DFT results

When the (11-20) surface of K2AgCoH6 (P-3m1) (11.2 Å film) is calculated with optB88-vdW, the electron affinity is 2.2 eV. When a neutral selenium monovacancy (VSe) (site 1 of 2) in ZnCdSeTe (I212121) (32-atom cell) is calculated with HSE, the mean outward shift of the defect site's first shell of neighbours is -0.091 Å and the largest shift of a host atom is 0.711 Å. When a (001)-oriented AuY5Te4 surface (I4/m) (9.1 Å film) is calculated with HSEsol (remark: doubtful: it includes the strain energy of another functional's geometry), the surface energy is 0.6 J/m². We ran BLYP on a carbon-on-nitrogen substitution (CN) (6-fold site) in magnesium boron nitride (P4/mmm) (1 in 24) and found that its net spin moment of the cell is 1 μB and its largest spin moment on one atom is 0.259 μB. We ran r2SCAN+rVV10 on Zn2Si33C35 (P1) (middle pair) (remark: doubtful: the moment doesn't fit the electron count, so bands are partly filled on this k-mesh) and found that its net spin moment of the cell is 3.887 μB and its largest spin moment on one atom is 0.317 μB. We ran HSE on a (100)-oriented beta-molybdenum digermanide surface (6.6 Å film) (remark: doubtful: it includes the strain energy of another functional's geometry) and found that its surface energy is 2.4 J/m². When the (100) surface of LaPtGa3 (I4mm) (6.5 Å film) is calculated with r2SCAN+SOC, the density of states within about 0.2 eV of the Fermi level is 0.606 states/eV per atom. We ran GGA-PBEsol on a neutral indium monovacancy (VIn) in InAgFr2Cl6 (Fm-3m) (40-atom cell) (remark: doubtful: the moment doesn't fit the electron count, so bands are partly filled on this k-mesh) and found that its net spin moment of the cell is 1.75 μB and its largest spin moment on one atom is 0.193 μB.